Q: What does r2SCAN give for AlCaSr in Pnma, No. 62?
A: The n(Al 3p) per atom summed over filled states is 3.4 and the occupied Al 3p band center relative to the Fermi level is -0.83 eV.

Q: What does r2SCAN give for AlC4Ti3 in Pm-3m, No. 221?
A: The mean Bader atomic volume of titanium is 7.7 Å³, the mean Bader atomic volume of aluminum is 3.8 Å³ and the mean Bader atomic volume of carbon is 13.3 Å³.

Q: What does r²SCAN+U+rVV10 give for Cl6CsTlV in C2, No. 5?
A: The conduction-band effective mass along a is 4.0 m_e, the electron effective mass along the b axis is 11 m_e and the effective mass of electrons along the ab-plane normal is 31 m_e.

Q: What does r²SCAN+rVV10 give for La4GeAsSe2 in P2/m (remark: metallic, and in good metals electrons carry most of the heat)?
A: The bulk/shear modulus ratio is 1.70, the longitudinal sound velocity vL is 4.49 km s⁻¹, the vt is 2.58 km s⁻¹, the average acoustic velocity is 2.86 km s⁻¹, the Debye temperature is 277 K and the minimum lattice thermal conductivity κ_min is 0.57 W/m-K.

Q: What does r²SCAN+rVV10 give for C16H16CoN2O4 in P-1, No. 2?
A: The conduction-band effective mass is 2.30 m_e.

Q: What does HSE06 give for Se3TeTi2 in Pm, No. 6?
A: The calculated band gap Eg is 0.0 eV.

Q: What does r²SCAN+U give for NiO6Y2Zn in R-3, No. 148?
A: The minimum Ni–O interatomic distance is 1.87 Å, the minimum Zn–O interatomic distance is 2.03 Å and the minimum Y–O interatomic distance is 2.23 Å.

Q: What does r2SCAN give for MgPd6Pt in Fm-3m, No. 225?
A: The rigidity modulus is 53.1 GPa, the elastic modulus is 145 GPa, the Poisson's ratio (μ) is 0.37, the calculated density is 11.9 g cm⁻³, the bulk modulus B is 179 GPa and the universal anisotropy factor AU is 1.3.

Task: estimate the r2SCAN result for CoPd5Te in P4/mmm, No. 123.
Answer: D(EF) with spin-orbit interaction 0.34 per eV per atom

Task: estimate the r2SCAN result for Na2Sc2Sb2O in I4/mmm.
Answer: electric field gradient (EFG) Vzz at sodium nuclei 0.06 ×10²¹ V/m², EFG asymmetry (Na) 0.00, Na NQCC (absolute value) 0.154 MHz, position of the highest-frequency peak in the sodium NQR spectrum 0.077 MHz, electric field gradient (EFG) Vzz at scandium nuclei -2.78 ×10²¹ V/m² and EFG asymmetry (Sc) 0.70

Task: estimate the r²SCAN+rVV10 result for BaS6Sr5 in C2/m, No. 12.
Answer: elastic tensor component C44 42.8 GPa, elastic tensor component C55 43.0 GPa, elastic tensor component C66 34.0 GPa, elastic tensor component C15 -12.5 GPa, elastic tensor component C25 12.4 GPa and elastic tensor component C35 -0.1 GPa

Task: estimate the r²SCAN+rVV10 result for Rb2USb2Se6 in C2/m.
Answer: enthalpy of formation -1.0 eV atom⁻¹